First-principles data

Formula; Symmetry; Case; Method; Result
BaRhIrSi2; I-4m2; -; r2SCAN+rVV10+SOC; density of states within about 0.2 eV of the Fermi level 0.222 states/eV per atom
Au3In; Pmmn; +1.5% biaxial strain in the (001) plane, other dimensions held; r2SCAN; lowest optical phonon at the zone centre (negative if imaginary) 35.40 cm⁻¹